Computed values

| formula | space group | case | functional | remark | result |
|---|---|---|---|---|---|
| HfNiGe(110) | #216 | spin polarization neglected | r²SCAN+rVV10 | - | surface energy σ 2.64 J/m2 |
| W2OsN | #194 | - | r2SCAN | - | bulk modulus K 391 GPa |
| BiTeCl | #186 | - | HSE06 | - | assured electron DOS mass mde calculated with the HSE06 hybrid functional 0.35 mₑ; minimum vertical separation between the two lowest conduction bands near the CBM (HSE06, up to 5 eV) 0.11 eV |
| MgAl2S4 | #74 | - | r2SCAN | - | ρ 2.11 g/cc; energy relative to competing phases 36 meV/atom; cohesive energy (E_coh) 4.32 eV atom⁻¹ |
| Li16Cu32GaGe3Si12 | #107 | - | r2SCAN | - | net spin moment 0.00 μB/atom |
| AlSi8As | R3m | - | HSE06 | - | electron complexity factor (HSE06) 7.7; minimum eigenvalue of the electron effective mass tensor at the HSE06 level 0.27 mₑ; maximum eigenvalue of the electron effective mass tensor at the HSE06 level 0.42 mₑ; minimum vertical separation between the two lowest conduction bands near the CBM (HSE06) 0.13 eV; assured HSE06 conduction-band complexity factor 7.7; assured electron DOS mass mde calculated with the HSE06 hybrid functional 1.20 mₑ |
| NaAg2 | Fd-3m | (100) surface | r2SCAN | - | surface energy σ 0.69 J/m2 |
| ScIrS3 | Pnma | - | r2SCAN | - | formation energy per atom -1.21 eV atom⁻¹ |
| Cs3CuZnTe2I2(107) | #119 | - | r2SCAN | may be polar | surface energy σ 0.25 J/m2 |
| Sc2TiN3 | #71 | - | Meep, on r²SCAN | - | dense-line contrast of the mask 99.1 %; two-pitch best-focus delta of the mask 6.3 nm |
| YGeSi | #63 | - | rev-vdW-DF2 | - | formation energy per atom -0.63 eV atom⁻¹ |
| Ca3GeCl3 | Pm-3m | - | PBEsol | - | ρ 2.66 g/cc; energy relative to competing phases 117 meV/atom; DOS at EF 0.53 per eV per atom |
| Pm2Si2O7(101) | #14 | - | r2SCAN | - | surface energy σ 1.05 J/m2 |
| Sr3Be4Si4B4O21 | #4 | - | r2SCAN | - | high-frequency dielectric constant ε∞ 2.89; wavenumber of the lowest optical phonon at the Γ point 67 1/cm; highest Γ-point phonon frequency including LO–TO splitting 1225 1/cm; average polar-mode frequency ⟨ω⟩ 119 1/cm |
| MoReGe3As | #8 | - | r2SCAN | - | ρ 9.65 g/cc; energy relative to competing phases 57 meV/atom; cohesive energy (E_coh) 4.67 eV atom⁻¹; DOS at EF 0.23 per eV per atom |
| Tl2NiAs4Se8(001) | #2 | spin polarization neglected | r²SCAN+rVV10 | - | surface energy σ 0.20 J/m2 |